Calculated properties

Task: estimate the PBEsol result for a P-for-Se substitution (site 3 of 4) in ordered Cd0.75Hg0.25Se (Pm, monoclinic) (6.25% P substitution) (remark: doubtful).
Answer: net spin magnetic moment per cell 0.120 μB and maximum local spin moment 0.019 μB

Q: What does HSE06 give for Ir substituting for Sn in Cu2ZnSnS4 (I-4) (1 in 4) (remark: doubtful)?
A: The net spin magnetic moment per cell is 1 μB and the maximum local spin moment is 0.584 μB.

Q: What does PBEsol give for a neutral H self-interstitial in Fr2PdH6 (Fm-3m, cubic) (36 atoms/cell)?
A: The net spin magnetic moment per cell is 1 μB.

Q: What does PBEsol give for a Bi-for-Ti substitution in tetragonal magnesium orthotitanate (on 1 of 4 sublattice sites) (remark: doubtful)?
A: The net spin magnetic moment per cell is 0.227 μB and the maximum local spin moment is 0.042 μB.

Task: estimate the rVV10 result for S substituting for N in C3N (Cmmm) (6.25% S).
Answer: net spin magnetic moment per cell 0.943 μB and maximum local spin moment 0.350 μB

Q: What does PBEsol give for a Si-for-B substitution in a sheet of BSe (boron monoselenide) (on 1 of 32 sublattice sites) (remark: doubtful: the moment doesn't fit the electron count, so bands are partly filled on this k-mesh)?
A: The net spin magnetic moment per cell is 0.588 μB and the maximum local spin moment is 0.033 μB.

Task: estimate the PBEsol+SOC result for a Fe-for-Cu substitution in beta-CuCNS (P6_3mc, hexagonal) (on 1 of 8 sublattice sites).
Answer: net spin magnetic moment per cell 2.999 μB, maximum local spin moment 2.477 μB and largest magnitude of the atomic orbital moment μ_L 0.094 μB

Q: What does PBEsol+SOC give for a H-for-O substitution (1-fold site) in orthorhombic vanadium(V) oxide (Pmmn, orthorhombic) (10% H substitution)?
A: The net spin magnetic moment per cell is 1 μB, the maximum local spin moment is 0.538 μB and the largest magnitude of the atomic orbital moment μ_L is 0.005 μB.

Task: estimate the MVS result for a neutral Br vacancy in EuBrI (Pnma) (24-atom cell).
Answer: net spin magnetic moment per cell 57 μB and maximum local spin moment 6.711 μB

Q: What does DD-r2SCANH give for a neutral Sc vacancy defect (site 2 of 2) in ordered Sc0.4In0.6N (R3m, rhombohedral) (30 atoms/cell)?
A: The net spin magnetic moment per cell is 3 μB and the maximum local spin moment is 0.770 μB.

Task: estimate the r2SCAN result for Pt substituting for Pd (next to 5 Mn and 9 Pd) in Mn2Pd3 (I4/mmm) (16.7% Pt) (remark: not the ground state).
Answer: net spin magnetic moment per cell 18.54 μB and maximum local spin moment 4.214 μB

Q: What does PBEsol+D3(BJ) give for an As-for-Se substitution in Bi2S2Se (Immm, orthorhombic) (11.1% As substitution)?
A: The net spin magnetic moment per cell is 1 μB and the maximum local spin moment is 0.309 μB.

Q: What does r2SCAN give for a neutral Ge vacancy in SnGeSi2O8 (P2/m) (48-atom cell)?
A: The net spin magnetic moment per cell is 4 μB and the maximum local spin moment is 0.702 μB.

Q: What does LDA give for Pb substituting for Ag (5-fold site) in Ag2Cr2O7 (P-1) (1 in 8)?
A: The net spin magnetic moment per cell is 1 μB and the maximum local spin moment is 0.580 μB.

Q: What does r2SCAN give for a Sb-for-Te substitution (next to 4 Zn) in HgZn2S2Te (P3m1, trigonal) (on 1 of 8 sublattice sites) (remark: doubtful)?
A: The net spin magnetic moment per cell is 0.333 μB and the maximum local spin moment is 0.080 μB.

Q: What does r2SCAN give for Ni substituting for Ga (site 2 of 2) in CdGa4O7 (C2/c) (1 in 8)?
A: The net spin magnetic moment per cell is 3 μB and the maximum local spin moment is 1.959 μB.

Task: estimate the r2SCAN result for a Bi-for-Cr substitution in L12 CrPt3 (Pm-3m, cubic) (on 1 of 8 sublattice sites) (remark: doubtful).
Answer: net spin magnetic moment per cell 22.49 μB

Q: What does r2SCAN give for a neutral K vacancy in KCrSeTe (R3m) (28-atom cell) (remark: doubtful: the moment doesn't fit the electron count, so bands are partly filled on this k-mesh)?
A: The net spin magnetic moment per cell is 20.44 μB and the maximum local spin moment is 3.233 μB.

Q: What does LDA give for an Ag-for-Zn substitution in Be3ZnSe4 (P-43m, cubic) (on 1 of 8 sublattice sites) (remark: doubtful)?
A: The net spin magnetic moment per cell is 0.001 μB and the maximum local spin moment is 0.000 μB.

Q: What does r2SCAN+rVV10 give for a Cd-for-Tl substitution in NaLa2TlTe4 (P2/m, monoclinic) (on 1 of 4 sublattice sites) (remark: doubtful)?
A: The net spin magnetic moment per cell is 0.952 μB.

Q: What does HSEsol give for a neutral vanadium vacancy defect in AgTlVF6 (F-43m, cubic) (36 atoms/cell)?
A: The net spin magnetic moment per cell is 1.003 μB and the maximum local spin moment is 0.232 μB.

Q: What does AM05 give for a P-for-O substitution (2-fold site) in LiNbO3 (LN) (Pm, monoclinic) (on 1 of 18 sublattice sites)?
A: The net spin magnetic moment per cell is 1 μB and the maximum local spin moment is 0.661 μB.

Task: estimate the rVV10 result for a neutral Sc vacancy defect (site 1 of 2) in Sc2H2ClBr3 (P3m1, trigonal) (32 atoms/cell).
Answer: net spin magnetic moment per cell 1 μB and maximum local spin moment 0.355 μB

Q: What does PBEsol give for a Ni-for-Zn substitution (site 1 of 2) in monoclinic zinc diarsenide (on 1 of 8 sublattice sites) (remark: doubtful)?
A: The net spin magnetic moment per cell is 0.155 μB and the maximum local spin moment is 0.070 μB.

Q: What does TASK give for a Bi-for-Si substitution in ordered Ge1.5Si1.5N4 (P-6, hexagonal) (on 1 of 6 sublattice sites) (remark: doubtful: the k-mesh, or the interpolation on it, may be too coarse)?
A: The net spin magnetic moment per cell is 0.498 μB and the maximum local spin moment is 0.104 μB.

Task: estimate the LDA result for a Sn-for-W substitution (site 1 of 2) in monoclinic tungsten(VI) oxide (P2_1/c, monoclinic) (on 1 of 8 sublattice sites) (remark: doubtful: the moment doesn't fit the electron count, so bands are partly filled on this k-mesh).
Answer: net spin magnetic moment per cell 1.326 μB and maximum local spin moment 0.104 μB

Q: What does PBEsol give for a neutral vanadium vacancy defect in a sheet of VCdI4 (36 atoms/cell)?
A: The net spin magnetic moment per cell is 13 μB and the maximum local spin moment is 2.475 μB.

Task: estimate the vdW-DF2 result for a Fe-for-Cu substitution in chalcopyrite copper aluminum telluride (on 1 of 8 sublattice sites).
Answer: net spin magnetic moment per cell 3.001 μB and maximum local spin moment 2.565 μB

Q: What does PBEsol give for a Rh-for-Ga substitution (site 1 of 2) in GaSe (gallium(II) selenide) (P-6m2, hexagonal) (on 1 of 16 sublattice sites) (remark: doubtful)?
A: The net spin magnetic moment per cell is 0.221 μB and the maximum local spin moment is 0.130 μB.

Q: What does SCAN+rVV10 give for Au substituting for Ge in orthorhombic CuGeO3 (Pmma) (1 in 6) (remark: not the ground state; doubtful: the cells may be in different spin or electronic states, so their differences needn't come from the stated change)?
A: The net spin magnetic moment per cell is 3.001 μB.

Task: estimate the PBEsol result for a neutral Fe self-interstitial in Gd3FeAlS7 (P6_3, hexagonal) (24 atoms/cell).
Answer: net spin magnetic moment per cell 44 μB and maximum local spin moment 6.885 μB

Q: What does r2SCAN+D4 give for a neutral Cs vacancy in CsK3Cu2P2 (Pm) (32-atom cell)?
A: The net spin magnetic moment per cell is 1 μB and the maximum local spin moment is 0.050 μB.